First-principles data

reaction Ru(EtCp)2* → Ru(cyclo[C(CH2CH3)CCHCHCH])(EtCp)* + H* on Ru(10-15); harmonic transition-state theory on r2SCAN+rVV10//rev-vdW-DF2 (remark: the same calculation in rev-vdW-DF2 missed its lab check on barriers; the barrier may be too low, as DFT didn't follow the whole path); log10(kf/s⁻¹) at 200 °C 6.3; log10(kf/s⁻¹) at 300 °C 7.4; log10(kf/s⁻¹) at 400 °C 8.2; log10 of the reverse rate constant in s⁻¹ at 300 °C, per site at unit coverages -13.3; log10 of the reactive sticking probability at 300 °C 0.0
CH3CHC(ads) → CH2CHC(ads) + H(ads) on the Rh(111) surface; harmonic transition-state theory on r2SCAN+rVV10//rev-vdW-DF2 (remark: the same calculation in rev-vdW-DF2 missed its lab check on barriers; the slab's lower magnetic state isn't used); log10(kf/s⁻¹) at 200 °C 6.6; log10(kf/s⁻¹) at 300 °C 7.7; log10(kf/s⁻¹) at 400 °C 8.4; log10 of the reverse rate constant in s⁻¹ at 300 °C, per site at unit coverages 7.2